Simulation summary

PBEsol gives Si: silicon with 1 F and 1 Sn added, and 3 Si removed, in charge state −1, structure 2d2a2c an energy change from the start of -0.99 eV. r2SCAN+rVV10 gives Mg₂BeCl₆ (P3̄1m) a cell volume per atom of 21 Å³/atom. r2SCAN+rVV10 predicts that Si(BO₃)Cl (P2₁) has a crystal density of 2.12 g/cm3 and a crystal binding energy relative to isolated atoms of 5.99 eV per atom. r2SCAN+D4 gives ordered Ge₀.₆Si₀.₄Te (Cm) a cell volume per atom of 27 Å³/atom. HSE06 predicts that olivine-type Mg₂GeSe₄ has a computed smallest direct band-gap energy E_g,dir of 2.55 eV. As measured, it has a band gap of 2.02 eV (orthorhombic, single crystal). r²SCAN gives CsScO₂ (P2₁/c) a cell volume per atom of 22 Å³/atom. RPBE harmonic vibrations predicts that Ag3Pd/Pd(111) at +2% strain, 150 °C has a ν(M–CO) of atop CO of 427 cm^-1 and a stretching frequency ν(C–O) for top-site CO of 2033 cm^-1. r²SCAN gives EuRu₂CP (Cmcm) a cell volume per atom of 15 Å³/atom. r²SCAN gives UNi₁₀Si₂ (P4/nmm) an E_form of -0.4 eV per atom. rev-vdW-DF2 (on a learned potential's structures, which DFT didn't relax again where its forces were small, with any size correction from that potential's own relaxations) predicts that Li₃O(OH) (Ima2) (ion: Li, by: vacancy, directions: 3) has a 3D Li vacancy migration barrier of 0.57 eV. RPBE gives Pd₃In-covered Rh(111) subjected to +1.5% strain at T = 170 °C a lowest energy of exchange with the subsurface layer of 0.62 eV. r2SCAN+rVV10 gives Cs3Ni2Ru4As6 (Immm) an E_form of -0.6 eV per atom. r²SCAN predicts that WB₂P₄ (P6₃mc) has a K_0 of 164 GPa. r²SCAN gives the (112) surface of LaPt2Ge2 (P4/nmm) a work function of 3.9 eV. r²SCAN predicts that Ni₂Pd₂As₃Te₂ (R3m) has a cell volume per atom of 19 Å³/atom. r2SCAN+rVV10 gives LiCdPO4 (I-4) a net magnetization of 0.0 μ_B/atom.